TbBiO2Cl2 (P4/nmm) by r2SCAN+rVV10 => density 7.39 g/cm³, energy above competing phases 11 meV/atom